{"compound": "Sn2BiNaO6", "space_group": "R3", "method": "LDA", "calculated band gap [eV]": 2.1}